{"formula": "amorphous In-Ga-Zn oxide (In:Ga:Zn = 1:3:2)", "case": "Zn atom (neighbours O at 1.88, 1.92 and 2.03 Å; nearest metal Ga at 2.85 Å; 2.11 Å from the defect) at an O vacancy (charge +1; the missing O was bonded to 2 In and 2 Zn; nearest metals In at 2.0 Å, Zn at 2.1 Å, Zn at 2.3 Å, In at 2.8 Å and Zn at 3.2 Å)", "xc": "HSE06 on r2SCAN geometries", "remark": "not checked against measurements; a learned potential made the glass; the isotropic part lacks core polarization; this form is never the stable one in HSE06", "isotropic ⁶⁷Zn hyperfine coupling constant [MHz]": 50.2, "smallest-magnitude principal component of the zinc-67 hyperfine interaction [MHz]": 45.4, "intermediate-magnitude ⁶⁷Zn A-tensor principal component [MHz]": 47.7, "largest-magnitude principal value of the ⁶⁷Zn hyperfine tensor [MHz]": 57.4}
{"formula": "isolated Na⁰–Bi⁰ atom pair", "case": "lowest state identified, negative values mean the bismuth end is negative", "xc": "scalar-relativistic r2SCAN", "electric dipole moment μ(r = 1.2 Å) [D]": -4.02, "electric dipole moment μ(r = 1.3 Å) [D]": -4.24, "electric dipole moment μ(r = 1.4 Å) [D]": -4.42, "electric dipole moment μ(r = 1.5 Å) [D]": -4.56, "electric dipole moment μ(r = 1.6 Å) [D]": -2.95, "electric dipole moment μ(r = 1.8 Å) [D]": -4.18}
{"formula": "Ge4LaRh6", "sg": "P-6m2", "case": "r2SCAN-optimized geometry", "xc": "LAK + Boltzmann transport with a constant mean free path", "remark": "the same calculation in r2SCAN missed its lab check", "ordinary Hall coefficient R0 at 295 K in a weak field parallel to a (negative for electron-like carriers) [×10⁻¹⁰ m³/C]": 4.39, "ordinary weak-field Hall coefficient at 295 K with the field along the c axis (negative for electron-like carriers) [×10⁻¹⁰ m³/C]": -10.1, "direction-averaged ordinary low-field Hall coefficient RH at 295 K (negative for electrons) [×10⁻¹⁰ m³/C]": -0.439}
{"formula": "Ca5Ir", "sg": "Pnma", "case": "r2SCAN-optimized geometry with lattice parameters c < a < b", "xc": "r²SCAN", "ballistic-limit conductance per cross-sectional area, current crossing the (001) plane [×10¹⁵ S/m²]": 0.258, "ballistic-limit conductance per cross-sectional area, current crossing the (100) plane [×10¹⁵ S/m²]": 0.257, "ballistic-limit conductance per cross-sectional area, current crossing the (010) plane [×10¹⁵ S/m²]": 0.242, "ballistic-limit conductance per cross-sectional area, current crossing the (110) plane [×10¹⁵ S/m²]": 0.252, "ballistic-limit conductance per cross-sectional area, current crossing the (101) plane [×10¹⁵ S/m²]": 0.246, "ballistic-limit conductance per cross-sectional area, current crossing the (011) plane [×10¹⁵ S/m²]": 0.258}
{"formula": "hexagonal GaN", "case": "silicon on the nitrogen site, charge 0, spin 1/2, about C1 symmetry, nucleus: Si with 4 Ga at 2.22 to 2.31 Å, part of the defect and with the most spin", "xc": "PBEsol on HSE06 geometries", "∫(ρ↑ − ρ↓) dV over the atom's Voronoi cell [electrons]": 0.357}
{"formula": "amorphous Si3N4 with 4.3×10¹⁴ cm⁻² NH2 and 4.3×10¹⁴ cm⁻² NH", "case": "Mo(CO)6 adsorbed on a full inhibitor layer of 1,2,4-triazole (bound by triazole + NH2* → C2H2N3* + NH3; 3.4 per nm²), supercell area 1.16 nm², p_gas = 10 Pa", "xc": "transition-state theory on rev-vdW-DF2//r2SCAN+rVV10", "remark": "not checked against measurements; one patch of a glass that a learned potential made; the slab has a lower form; with estimated vibrations", "log10 of the equilibrium site occupancy (fraction of sites) by the intact molecule at 250 °C, neglecting reactions": -8.2}
{"formula": "amorphous phase of In-Ga-Zn-O with 2:1:1 cation stoichiometry", "case": "O atom (bonded to 1 In and 2 Ga; 2.89 Å from the defect) at an O vacancy holding two H (charge +2; as one H on metal and a hydroxyl; the missing O was bonded to 3 In and 1 Zn; nearest metals Zn at 1.8 Å, In at 2.1 Å, In at 2.4 Å, In at 2.4 Å and Ga at 3.8 Å)", "xc": "r²SCAN", "remark": "not checked against measurements; a learned potential made the glass; without the cell's charged background, about 0.2 eV higher per unit of positive charge; with the core hole its sign may differ", "O 1s BE shift (initial state only) vs. mean O BE of the defect-free film [eV]": 0.30, "initial-state O 1s core-level shift (CLS) from the same atom's binding energy in the pristine structure [eV]": 0.41}
{"formula": "oxygen vacancy near the a-HfO2/a-Al2O3 interface", "case": "layer: amorphous HfO2, distance from interface 2: 5.2 Å, bonded atoms: 4 Hf", "xc": "HSE", "remark": "one site in one model", "net spin moment, q = -2 [Bohr magnetons]": 2, "shortest Hf-Hf distance across the vacancy in charge state -2 [Å]": 3.11, "maximum on-site spin moment from Hirshfeld partitioning, on Hf, charge state -2 [Bohr magnetons]": 0.53}